DFT results

DFT-PBEsol predicts that YScV2O8 (I-4) has a volume per atom of 11.0 Å³/atom. DFT (LDA) gives ordered ZrS1.5Se0.5 (No. 6) a hole effective mass mh* harmonically averaged over directions of 0.688 mₑ. hybrid DFT (HSE06) predicts that yttrium(III) selenide (No. 70) has a volume per atom of 29.1 Å³/atom. hybrid DFT (HSE06) predicts that ZrMnAu2Se4 (No. 42) has a calculated bandgap energy of 1.58 eV.